Computed values

r2SCAN meta-GGA predicts that orthorhombic In2CrTeO8 (Cmmm, no. 65) has a maximum site-projected spin moment of 1.829 μ_B.